Formula; Symmetry; System; Method; Remark; Result
gaseous SiHCl2OCH(CH2N(CH3)2)(CH3); -; -; ωB97X-D3(BJ); -; permanent electric dipole moment (μ) 7.14 D
hafnium disulfide; P3̄m1, no. 164; 1T polytype, pulled in tension in the [21̄1̄0] direction, other stresses relaxed; rev-vdW-DF2; past the first instability in r2SCAN+rVV10; "true tensile stress σ at ε = 15% 14.2 GPa; true tensile stress σ at ε = 17.5% 15.8 GPa; true tensile stress σ at ε = 20% 17.1 GPa; true tensile stress σ at ε = 22.5% 18.1 GPa; true tensile stress σ at ε = 23.8% 18.2 GPa; true tensile stress σ at ε = 24.4% 18.2 GPa"
Ru at the coincidence interface of Rh(111) with two sheets of graphene; -; substituting on the most open Rh site, one solute atom per 0.81 nm², matched at 13:16 surface cells, rotated by 13.9°, graphene strained by -1.6% and -1.6%; r2SCAN+rVV10; "not checked against measurements; an idealized interface, with no sites tried inside the graphene"; ΔE_seg (bulk Rh substitutional reference, negative = exothermic segregation) 0.30 eV
amorphous ternary oxide containing indium and gallium in a mole ratio of 2 to 1; -; "O atom (bonded to 2 In and 1 Ga; 3.47 Å from the defect) at interstitial H (charge -1; as a hydroxyl; nearest metals In at 2.8 Å, In at 2.9 Å, Ga at 2.9 Å, In at 3.0 Å and In at 3.1 Å)"; HSE06 on r2SCAN geometries; "such values missed their lab check; a learned potential made the glass; metals trap two of the electrons, and in HSE06 such forms are almost never as stable as charge +1; includes a lasting rearrangement of the glass"; NQCC C_Q for ¹⁷O 3.13 MHz
Ga_Si in tetragonal MoSi₂(110) (Mo/Si termination, site depth 2.3 Å); -; -; r2SCAN+rVV10 on rescaled rev-vdW-DF2 geometries; the same calculation in rev-vdW-DF2 missed its lab check on pure metals; "ΔE_sub (Ga from GaH₃(g) − 3/2 H₂(g), Si to Si(s)) -0.85 eV; segregation energy E_seg with respect to the same type of site at a depth of 4.5 Å (negative if this site is favoured) 0.11 eV"
step in which adsorbed CCHCHO and adsorbed O react to give adsorbed CCHCO and adsorbed OH on Pt(111); -; -; r2SCAN+rVV10//rev-vdW-DF2; not checked against measurements; ΔE_rxn (species adsorbed separately) -0.26 eV
alpha-Al2O3; R-3c; In on Al's site, net spin 0 μB at charge 0 and 1 μB at charge -1; r2SCAN meta-GGA; "one charge is never the lowest (negative U); such values missed their lab check"; "Franck–Condon energy EFC in final charge state 0, from the ground-state geometry of initial charge state -1 1.56 eV; Huang–Rhys factor for lattice relaxation after the charge-state change -1 → 0, evaluated in charge state 0 34; effective phonon energy ħΩ in charge state 0, along the 0/-1 configuration coordinate 39 meV; effective phonon energy ħΩ in charge state -1, along the 0/-1 configuration coordinate 36 meV; full width at half maximum of the emission band at 0 K for hole capture at charge -1 0.69 eV"
diffusion of the pair of substitutional Pd and a vacancy on Ni sites along the Σ5 (310)[001] symmetric tilt grain boundary in CsCl-type NiAl; -; -; DFT (PBEsol); "not checked against measurements; a lower path may exist"; activation energy for migration along [001] 1.87 eV
Pb adatom on free-standing h-BN monolayer containing a four-atom nanopore (one N and its three nearest neighbours) with O in place of its 6 rim atoms; -; saddle-point geometry for through-sheet diffusion; r2SCAN+rVV10; -; "out-of-plane distance from the centre plane of the sheet 0.83 angstrom; Pb Bader charge 0.14 e; Hirshfeld atomic spin moment, Pb 0.07 μB; total magnetisation 0.0 μB; shortest Pb–O interatomic distance 2.68 angstrom; shortest Pb–B interatomic distance 3.02 angstrom"
the reaction Si2H6* → SiH3SiH2* + H* on Ni/Si-terminated NiSi(111) precovered with 6.9 Cl per nm²; -; 1.16 nm² cell; harmonic transition-state theory on rev-vdW-DF2; "this method missed its lab check on clean surfaces' barriers; the surface itself rearranges"; "log10 k_fwd (s⁻¹) at 200 °C 10.4; log10 k_fwd (s⁻¹) at 300 °C 10.7; log10 k_fwd (s⁻¹) at 400 °C 10.9"
A-lanthanum oxide; -; vacancy-H pair (Vac_{O}–Hᵢ), charge -3, spin 1, on the O site with 4 La at a mean 2.39 Å, about C3v symmetry, nucleus: H with 4 La at 2.28 to 2.38 Å, part of the defect, 2.28 Å from the atom with the most spin; PBEsol on HSE06 geometries; not fully relaxed; "¹H isotropic hyperfine coupling constant -3.03 MHz; ¹H dipolar hyperfine coupling T (A∥ = a_iso + 2T) -0.23 MHz; Voronoi spin population of the atom 0.045 electrons"
β-Si₃N₄(0001) (OH: 6.0 nm⁻², NH: 6.0 nm⁻²); -; gain peak (mostly the antisymmetric deformation of CH3 bonded to Si) in the infrared difference spectrum (after less before, reacting groups only, field normal to the surface, 20 cm-1 line width) of the step O-H* + SiMe3(NMe2) → O-SiMe3* + HNMe2, cell area 1.5 nm²; r2SCAN+rVV10; "such values missed their lab check in r2SCAN+rVV10; the product may have lower forms"; ν̃_harm 1464 cm-1
monoclinic gallium oxide; -; Zn-H pair (Zn_{Ga}–Hᵢ), charge +1, spin 1/2, on the Ga site with 4 O at a mean 1.84 Å, about C1 symmetry, nucleus: H with 1 O at 1.02 Å, part of the defect, 3.27 Å from the atom with the most spin; PBEsol on HSE06 geometries; -; "¹H isotropic hyperfine coupling constant 0.03 MHz; ¹H dipolar hyperfine coupling T (A∥ = a_iso + 2T) 1.35 MHz; Voronoi spin population of the atom 0.000 electrons"
tantalum phosphide; I4₁md, no. 109; (100) surface, NbAs-type structure, 16.6 Å slab, relaxed in the 1×1 cell, a cut that shares one atomic plane's atoms between the two sides, with Ta and P outermost on both sides, on one of the slab's two faces, for the Ta atom 1.45 Å below the outermost atom; r2SCAN meta-GGA; "r2SCAN probably overstates the clean faces' magnetism; the clean faces are a reconstruction, which may need heat to form"; "z − z_bulk (z along the outward surface normal) 0.02 angstrom; magnitude of the lateral shift from the unrelaxed bulk position 0.00 angstrom; partial charge from Bader analysis 1.53 e; d_min(Ta-P) 2.488 angstrom"
IrAl intermetallic; Pm3̄m, no. 221; Al-site vanadium; optB86b-vdW on r2SCAN geometries; not checked against measurements; heat of solution of vanadium (references: bulk V and bulk Al) 1.58 eV
2H-aluminum nitride; -; B-Si pair (B_{Al}–Si_{Al}), charge -1, C1 symmetry, atom: the defect's B, with 3 N and 2 Al as neighbours; r2SCAN meta-GGA; -; "largest principal self-force constant with all other atoms frozen 19.4 eV/Å²; on-site IFC (intermediate axis, other atoms fixed) 15.2 eV/Å²; self-force constant along the softest principal axis with the rest of the lattice frozen 13.7 eV/Å²"
amorphous In-Ga-Zn oxide (In:Ga:Zn = 2:3:1); -; "O atom (bonded to 2 In and 1 Ga; 2.67 Å from the defect) at an O vacancy holding one H (charge +1; as H on metal; the missing O was bonded to 2 Ga and 1 Zn; nearest metals Ga at 1.7 Å, Ga at 1.7 Å, Zn at 2.6 Å, Ga at 3.5 Å and Zn at 3.5 Å)"; r2SCAN meta-GGA; "not checked against measurements; a learned potential made the glass; includes a lasting rearrangement of the glass; without the cell's charged background, about 0.2 eV higher per unit of positive charge; with the core hole its sign may differ"; "O 1s BE shift (initial state only) vs. mean O BE of the defect-free film 0.15 eV; initial-state chemical shift of the O 1s XPS binding energy from the same atom's defect-free value 0.54 eV"
the reaction HCOOH* → COOH* + H* on Mo(110) precovered with 4.5 N(CH3)2 per nm²; -; 1.12 nm² cell; harmonic transition-state theory on RPBE//rev-vdW-DF2; "the layer rearranges into a higher form than its reference, and a lower one may exist; the reactant is unbound in this method, so this means little"; "log10 k_fwd (s⁻¹) at 200 °C 10.4; log10 k_fwd (s⁻¹) at 300 °C 10.8; log10 k_fwd (s⁻¹) at 400 °C 11.2"
hexagonal wurtzite Zn₀.₆₇Mg₀.₃₃O(0001) slab between the C-terminated (111) surfaces of two TaC electrodes shorted together; -; monodomain ordered-alloy ferroelectric (zigzag minority-cation chains) 8 cation layers thick, B1 TaC constrained to its in-plane lattice, abrupt interfaces; r2SCAN+rVV10; not checked against measurements; "strain normal to the interface at the film's mid-thickness, taking bulk with the same in-plane lattice as zero 0.6 %; mean bulk cation–anion polar displacement along the out-of-plane direction 0.61 angstrom"
ordered Ga₀.₂₅Al₀.₇₅P; P4̄3m, no. 215; Ga-site Pt, chemically ordered alloy, elemental reservoirs (Δμi = 0 for all species); HSE06 hybrid DFT; "a hybrid suits this metal reservoir poorly; not checked against measurements"; "formation energy with the Fermi level at midgap 2.07 eV; defect charge state q (EF at midgap) 0.00 e; formation energy at the VBM for charge state +1 1.48 eV; formation energy at the VBM for charge state 0 2.07 eV; formation energy at the VBM for charge state -1 3.35 eV; formation energy at the VBM for charge state -2 5.20 eV"
Si₂H₆ adsorbate on bixbyite In₂O₃(111) bearing 3.4 bridging F per nm² from fluorination; -; coverage 0.56 per nm², reacted: split into 2 × SiH3 (on O), 1 Si-Si bond opened; r2SCAN+rVV10; "not checked against measurements; electrons probably enter the slab's conduction band, so it's sensitive to the cell and method; other products may be lower"; reactive adsorption energy from the gas (negative if exothermic) -2.45 eV
bare monoclinic HfO2(-111); -; one impact of a neutral 25 eV O atom, incident along the normal, on a line that passes 0.80 Å from O 1.2 Å below the top and 1.59 Å from Hf 1.2 Å below the top, slab at 0 K, depths below the host's highest atom, negative above it; r2SCAN molecular dynamics; one trajectory, not a mean; "depth z of the projectile 0.5 fs into the simulation -2.56 angstrom; depth z of the projectile 4.1 fs into the simulation -1.93 angstrom; depth z of the projectile 7.7 fs into the simulation -1.30 angstrom; depth z of the projectile 11.3 fs into the simulation -0.67 angstrom; depth z of the projectile 15 fs into the simulation -0.04 angstrom; depth z of the projectile 18.7 fs into the simulation 0.58 angstrom"
amorphous In-Ga-Zn oxide (In:Ga:Zn = 5:1:3); -; "O atom (bonded to 4 In; 2.97 Å from the defect) at an O vacancy holding one H (charge -1; as H on metal; the missing O was bonded to 3 In and 1 Zn; nearest metals In at 1.6 Å, In at 2.0 Å, Zn at 2.1 Å, In at 2.7 Å and In at 3.4 Å)"; HSE06 on r2SCAN geometries; "such values missed their lab check; a learned potential made the glass; it may ionize in a larger cell; metals trap two of the electrons, and in HSE06 such forms are almost never as stable as charge +1"; NQCC C_Q for ¹⁷O 3.04 MHz
reaction of the OH⁻ ion with SiH(GeH₃)F-H (a cluster model of SiGe) in water that breaks the Si-H bond; -; 3 extra explicit H2O, [etchant] = 1 M, associative pathway; PBE0-D3(BJ)/SMD//B3LYP-D4; "this method missed its lab check; the change with temperature is unreliable; rough, as its top isn't a saddle"; log10 of the per-bond transition state theory rate in s⁻¹ at 80 °C in 1 M etchant 6.7
alpha-gallium nitride; -; Li-S pair (Li_{Ga}–S_{N}), charge 0, spin 1/2, about Cs symmetry, nucleus: N with 3 Ga at 1.94 to 1.97 Å and 1 Li at 2.23 Å, with the most spin; HSE06 hybrid DFT; -; "isotropic part of the nitrogen-14 hyperfine tensor 28.3 MHz; ¹⁴N anisotropic hyperfine constant b (A∥ = a + 2b) 36.6 MHz; ¹⁴N nuclear quadrupole coupling constant 4.36 MHz; asymmetry parameter η 0.05; Voronoi spin population of the atom 0.784 electrons; s-orbital spin population in the atom's PAW sphere 0.020 electrons"
N vacancy near the interface of pseudomorphic Al₀.₅Ga₀.₅N on GaN(0001); -; 1.5 Å into Al₀.₅Ga₀.₅N from interface 2, N-face (0001̄) GaN against Al₀.₅Ga₀.₅N, site bonded to 2 Al + 2 Ga; HSE06 hybrid DFT; "one site in one model; a metastable level; this method missed its lab check"; "defect transition level above the valence band of GaN for charge +2 → +1, without lattice relaxation after the transition 1.45 eV; energy gained by relaxing the defect in charge state +1 from the geometry of charge state +2 1.06 eV; defect transition level above the valence band of GaN for charge +1 → +2, without lattice relaxation after the transition -0.44 eV; energy gained by relaxing the defect in charge state +2 from the geometry of charge state +1 0.82 eV; ΔQ (+2/+1) 3.7 amu^½ Å"
amorphous ternary oxide containing indium and gallium in a mole ratio of 3 to 1; -; "O atom (bonded to 4 In; 3.56 Å from the defect) (the lower in coupling of 2 such) at an O vacancy (charge 0; the missing O was bonded to 2 In and 1 Ga; nearest metals In at 1.9 Å, In at 2.1 Å, Ga at 2.1 Å, In at 3.4 Å and In at 3.5 Å)"; HSE06 on r2SCAN geometries; "such values missed their lab check; a learned potential made the glass; it may ionize in a larger cell"; NQCC C_Q for ¹⁷O -2.53 MHz
clean Ge(111)-2×2 with adatoms; -; "reaction Si3H8(g) → SiH(SiH3)2* + H* (dissociative adsorption; SiH(SiH3)2 goes to the Ge rest atom and H to the Ge adatom) at an adatom and the nearest rest atom (bare Ge and bare Ge), 1.66 nm² cell"; RPBE//r2SCAN+rVV10; r2SCAN+rVV10 missed its lab check on barriers; "barrier height referenced to the adsorbed state 1.03 eV; transition-state energy relative to the separated reactants 1.29 eV; reverse reaction barrier 0.48 eV; overall kinetic barrier (largest cumulative energy climb between any state and a later one) 1.29 eV"
Si(100)-2×1 slab with the dangling bond of every dimer atom saturated by one H; -; reaction Si-H* + BMe3 → Si-BMe2* + CH4 (ligand exchange on a hydrogen-ended surface), 1.18 nm² supercell; rev-vdW-DF2//r2SCAN+rVV10; not checked against measurements; "E_act (adsorbed reactants → TS) 0.91 eV; transition-state energy relative to the separated reactants 0.60 eV; backward activation energy from the adsorbed product complex 0.98 eV; overall kinetic barrier (largest E_later − E_earlier over all pairs of states, counting desorption) 0.91 eV"
a-InGaZnO (In:Ga:Zn = 2:1:2); -; "O atom (bonded to 3 In and 1 Zn; 2.87 Å from the defect) at interstitial H (charge -1; as a hydroxyl; nearest metals Zn at 2.5 Å, In at 2.8 Å, In at 3.0 Å, In at 3.1 Å and Zn at 3.2 Å)"; HSE06 on r2SCAN geometries; "such values missed their lab check; a learned potential made the glass; metals trap two of the electrons, and in HSE06 such forms are almost never as stable as charge +1; the sign means little, as η is near 1"; NQCC C_Q for ¹⁷O -2.99 MHz
m-zirconia; -; Zr-site vanadium, spin state with total moment 0 μB for defect charge +1 and 1 μB for defect charge 0; HISS; such values missed their lab check; emission bandwidth at 0 K for electron capture by a center of charge +1 0.63 eV
perovskite (BaTiO₃)_8 cell with 1 O missing and In occupying 2 of the Ti positions; -; most favorable arrangement found, P1 symmetry, no external stress; HSE06 on r2SCAN+rVV10 geometries; not checked against measurements; calculated energy gap 4.03 eV